Simulation summary

formula & case & functional & remark & result \\
\hline
amorphous oxide with a metal composition of In:Ga:Zn = 2:3:1 & O atom (bonded to 3 In and 1 Zn; 3.09 Å from the defect) at interstitial H (charge -1; as H on metal; nearest metals Zn at 1.6 Å, Ga at 1.9 Å, Zn at 2.3 Å, Ga at 2.8 Å and Ga at 3.0 Å) & r2SCAN & such values missed their lab check; a learned potential made the glass; usually not the lowest form at this charge & ¹⁷O C_Q -0.61 MHz; EFG asymmetry parameter η 0.68 \\
perovskite SrTiO3 with 1 La for Sr and 1 Al for Ti in 4 formula units & lowest arrangement found, (110) film clamped to the lattice of SrRuO3, space group P1, pseudocubic axes a ≤ b & r2SCAN+rVV10 & not checked against measurements; for one orientation of the dopants; its symmetry isn't settled & cell length a 3.869 angstrom; length of lattice vector b 3.871 angstrom; length of lattice vector c 3.910 angstrom; unit-cell volume per formula unit (V/Z) 58.54 Å³; mean interoctahedral B–X–B bond angle 172.2 °; maximum absolute deviation of the lattice angles α, β, γ from 90° 1.2 ° \\
pristine Mo(110) compared to a-SiO2 with a surface OH density of 4.1 per nm² & initial uptake of Mo(CO)6 after the inhibitor 1-octanethiol (100 Pa; a full layer wherever it stays), precursor partial pressure 10 Pa & transition-state theory on optB88-vdW//r2SCAN+rVV10 (no better than guessing on published processes) & r2SCAN+rVV10 missed its lab check on sticking probabilities; first steps on ideal surfaces, not a film's selectivity; one patch of a glass that a learned potential made; the slab has a lower form; this approach missed its lab check on selectivity; uptake on Mo(110) is rough & log10 of the uptake rate ratio of Mo(110) to SiO2 at 150 °C -41.5; log10 of the uptake rate ratio of Mo(110) to SiO2 at 250 °C -34.2; log10 of the uptake rate ratio of Mo(110) to SiO2 at 350 °C -29.2 \\
Hf(NMe2)4 adsorbed on aminated monoclinic HfO2(001), with 3.8 bridging NH2 and 3.8 bridging OH per nm² & coverage 0.95 per nm², reacted: HfC8H25N4 (with H from the surface, on N and O) & HSE06-D3//r2SCAN+rVV10 & not checked against measurements; the surface is metastable, as it has a lower form; other products may be lower & ΔE_ads, reactive, from the gas phase (exothermic < 0) -2.11 eV \\